Calculated properties

At the DFT-r2SCAN level, rhodium bismuth antimonide (RhBiSb) (P2$_{1}$/c, #14) shows a mean Bader basin volume V$_{Bader}$ of Rh of 19.8 Å^3, a mean Bader basin volume V$_{Bader}$ of Bi of 27.5 Å^3 and a mean Bader basin volume V$_{Bader}$ of Sb of 24.4 Å^3.